First-principles data

According to r²SCAN+rVV10 with HSE06 band edges, B1 KF(100)/hexagonal WS₂(0001) has a hole barrier from the film into the substrate of -2.60 eV and an electron barrier from the substrate into the film of 4.30 eV.
At the r²SCAN+rVV10 with HSE06 band edges level, hexagonal Ti(0001) deposited on hexagonal MoSe₂(0001) (remark: this method failed a lab check: a barrier's change between two metals on one substrate) shows an n-type SBH of 0.699 eV and a p-type SBH of 0.703 eV.
At the r²SCAN with HSE06 band edges level, La on BP(001) (remark: this method failed a lab check: a barrier's change between two contacts on one III–V crystal; this method failed a lab check: a barrier's change between two nitrides or other such compounds on Si or Ge) shows an n-type SBH of 0.831 eV and a p-type SBH of 1.12 eV.
At the r²SCAN+rVV10 with HSE06 band edges level, cubic BaZrO₃(100)/cubic GaAs(100), fit 2 shows a hole barrier from the film into the substrate of -2.43 eV and an electron barrier from the substrate into the film of 0.942 eV.